Simulation summary

MACE-MPA-0+D3(BJ) (machine-learned potential) run on Al2As4BGa (#6) finished: energy of formation = -0.15 eV/atom
PBEsol run on ordered In0.75Ga0.25P0.25Sb0.75 (#25) finished: energy of formation = -0.09 eV/atom
PBE+D3 run on BiS3Sb (#8) finished: energy of formation = -0.32 eV/atom
MACE-MPA-0 (machine-learned potential) run on BiNaS2 (#123) finished: energy of formation = -0.67 eV/atom
MACE-MPA-0 (machine-learned potential) run on ordered Mg2Cd0.5Hg0.5As2 (#6) finished: energy of formation = -0.37 eV/atom
LDA run on WCrN2 (P3m1) (remark: doubtful: it includes the strain energy of another functional's geometry) finished: energy of formation = -0.74 eV/atom
SevenNet-0 (machine-learned potential) run on Au2O3 (Fdd2) finished: energy of formation = -0.07 eV/atom; vs measured: formation enthalpy = -12.98 kJ/mol, or -0.02691 eV/atom (298 K)
SevenNet-l3i5 (machine-learned potential) run on PbTiO2Se (P4/mmm) finished: energy of formation = -1.60 eV/atom
PBEsol run on Al2GaP3 (#156) (remark: doubtful: it includes the strain energy of another functional's geometry) finished: energy of formation = -0.51 eV/atom
MACE-MPA-0 (machine-learned potential) run on PtNiAl4 (I422) finished: energy of formation = -0.62 eV/atom
SevenNet-l3i5 (machine-learned potential) run on MnNiP (#189) finished: energy of formation = -0.59 eV/atom
r2SCAN+D4 run on CaBiS2F (P4/nmm) (remark: doubtful: it includes the strain energy of another functional's geometry) finished: energy of formation = -2.01 eV/atom
PBEsol run on ordered Si0.5Ge0.5 (#4) (remark: doubtful: it includes the strain energy of another functional's geometry) finished: energy of formation = 0.01 eV/atom
LDA run on GeNbSe8SiY (#119) finished: energy of formation = -0.60 eV/atom
LDA run on Nb2TeSe (P3m1) (remark: doubtful: it includes the strain energy of another functional's geometry) finished: energy of formation = -0.21 eV/atom
PBE+U run on Cs2MgMnF6 (R3m) finished: energy of formation = -3.26 eV/atom